Q: What does rVV10 give for ZrWSe4 (P2/m)?
A: The bulk modulus is 41 GPa.

Task: estimate the HSE result for KRb2CsI4 (Cmmm).
Answer: bulk modulus 10 GPa

Task: estimate the GGA-PBEsol result for Ti2Si5C7 (R3m).
Answer: bulk modulus 202 GPa

Task: estimate the GGA-PBEsol result for HgInPTe (R3m).
Answer: bulk modulus 52 GPa

Task: estimate the GGA-PBEsol result for CaSrC4N4S4 (C2).
Answer: bulk modulus 29 GPa

Q: What does GGA-PBEsol give for Ga3AlN4 (Cm)?
A: The bulk modulus is 192 GPa.

Q: What does GGA-PBEsol give for PdTiBa2O6 (Fm-3m)?
A: The bulk modulus is 171 GPa.

Q: What does GGA-PBEsol give for Cu2BaP2 (I4/mmm)?
A: The bulk modulus is 75 GPa.

Q: What does PET-MAD-S 1.6 (machine-learned potential) give for ScInGaN3 (P3m1)?
A: The bulk modulus is 216 GPa.

Task: estimate the HISS result for NbTaZr2Ge2 (Immm).
Answer: bulk modulus 168 GPa

Task: estimate the r²SCAN result for PdAs2 (C2/c).
Answer: bulk modulus 89 GPa

Task: estimate the SOGGA result for NiCuP (F-43m).
Answer: bulk modulus 178 GPa

Q: What does GGA-PBEsol give for LaNi4Ag (F-43m)?
A: The bulk modulus is 141 GPa.

Q: What does PET-OMAD-S (machine-learned potential) give for In2YKI5Cl (P1)?
A: The bulk modulus is 11 GPa.

Q: What does EAM (force field) give for Mg2Zr3 (R-3m)?
A: The bulk modulus is 122 GPa.

Q: What does MACE-MPA-0 (machine-learned potential) give for ZnCd2MgSe4 (R3m)?
A: The bulk modulus is 44 GPa.